formula	space group	system	method	result
InGa2AlSb4	P3m1	Ge substituting for Sb (next to 3 Al and 1 Ga), 1 in 16	GGA-PBE	length of lattice vector a 4.428 Å; c-axis length 14.69 Å; average distance from the dopant site to its 4 nearest neighbors 2.520 Å; ΔV_atom/V_atom -1.579 %
In₃GaP₄	P1, no. 1	-	r²SCAN	length of lattice vector a 4.089 Å; lattice parameter b 7.094 Å; c-axis length 7.104 Å
Hf₂Zr₂N₃	R3m, no. 160	-	GGA-PBEsol	length of lattice vector a 3.193 Å; c-axis length 31.49 Å
bcc Fe	Im3̄m, no. 229	nickel at a substitutional site (Ni_Fe), with 3.12% nickel	GGA-PBE	length of lattice vector a 2.837 Å; average distance from the dopant site to its 8 nearest neighbors 2.466 Å; ΔV_atom/V_atom 0.607 %